Computed values

GGA-PBE run on 10H-SiC (space group P3m1, #156) finished: enthalpy of formation = -0.20 eV/atom; vs measured: SiC (phase not stated): formation enthalpy = -65.3 kJ/mol (298 K)
r²SCAN+U run on NaFeO2 (space group Cmc2_1, #36) finished: enthalpy of formation = -1.78 eV/atom; vs measured: NaFeO2 (orthorhombic, Pna21): formation enthalpy = -698.3 kJ/mol (298 K)